Task: estimate the DFT-r2SCAN result for a Zn atom (bonded to 5 O; 3.88 Å from the defect) at interstitial H (charge -1; as H on metal; nearest metals Ga at 1.5 Å, Zn at 2.5 Å, In at 2.6 Å, Zn at 2.9 Å and In at 3.3 Å) in non-crystalline InGaZnO4 formed by cooling at 270 kelvin per picosecond (remark: not checked against measurements; a learned potential made the glass; usually not the lowest form at this charge; without the cell's charged background, about 0.2 eV higher per unit of positive charge; with the core hole its sign may differ).
Answer: initial-state zinc 1s core-electron binding energy minus its mean value in the film without defects -0.35 eV and initial-state contribution to the Zn 1s binding energy shift, referenced to the same atom with no defect present -0.16 eV

Task: estimate the DFT-r2SCAN result for sulfur at the (11-24)[1-100] symmetric tilt grain boundary in hcp ruthenium (solute coverage of one atom per 0.65 nm²) (remark: this method missed its lab check).
Answer: segregation energy at the most stable site, relative to a substitutional site in bulk Ru (negative = favorable segregation) -2.37 eV

Q: What does r2SCAN on r2SCAN+rVV10 geometries give for the reaction Si-O + HCl → Si-Cl + H-O of one molecule with one Si-O bond in vitreous SiO2 (for the bond that gave the lowest TS in the search) (remark: barely checked against measurements; a learned potential made the glass; probably about 0.2 eV too low, to judge by coupled cluster on molecules; a higher saddle may lie on the way)?
A: The transition-state energy above the molecule's lowest state beside the bond is 1.03 eV.

Q: What does HISS give for interstitial B in monoclinic HfO2 in P21/c (net spin 0 μB at charge -1 and 1 μB at charge -2) (remark: one charge is never the lowest (negative U); from an extrapolated curve; such barriers missed their lab check, and real ones can be far lower)?
A: The electron capture barrier from Marcus theory (initial charge state -1) is 0.11 eV.

Q: What does DFT-r2SCAN give for the W-H pair (W on Cu's site and interstitial H) in Cu in Fm-3m (108-site supercell, 3.23 Å apart, sharing 3 host neighbours, H beside 6 Cu) (remark: not checked against measurements)?
A: The pair binding energy (positive when binding is favorable) is -0.148 eV.

Task: estimate the transition-state theory on HSE06-D3(BJ)//r2SCAN+rVV10 result for the etch step (*Si)2SiF2 → the surface without it + SiF2(g) (SiF2 leaving; once the site has reacted with 1 F2) on mono-F-terminated Si(111), one F per top-layer Si (in-plane supercell area: 1.15 nm2) (remark: r2SCAN+rVV10 missed its lab check on barriers; a lower path may exist; an adsorbed atom starts beneath the surface; the products lie above the transition state).
Answer: log10 k for crossing the barrier at 25 °C (k in s⁻¹) -24.8, log10 k for crossing the barrier at 250 °C (k in s⁻¹) -7.5 and log10 k for crossing the barrier at 600 °C (k in s⁻¹) 1.7